HSE06 on r2SCAN geometries run on a-InGaZnO4 obtained at a quenching rate of 270 K ps⁻¹, O atom (neighbours Zn at 1.93 Å (which has 4 O), Zn at 2.05 Å (4 O), In at 2.18 Å (6 O), In at 2.39 Å (6 O); 2.59 Å from the defect) at an O vacancy (charge 0; the missing O was bonded to 1 In, 1 Ga and 2 Zn; nearest metals Ga at 1.5 Å, Zn at 1.8 Å, In at 2.3 Å, Zn at 2.6 Å and Ga at 3.4 Å) (remark: such values missed their lab check; a learned potential made the glass; the structure isn't a minimum in HSE06; includes a lasting rearrangement of the glass; the sign means little, as η is near 1) finished: ¹⁷O NMR quadrupolar coupling parameter C_Q = -1.53 MHz, EFG tensor asymmetry = 0.81